DFT results

Formula	Symmetry	Case	Theory	Formation enthalpy [eV]
Ba2AlTaO6	Fm-3m	neutral Ta-on-Al antisite, 40-atom cell, from the pure elements	PBEsol	2.1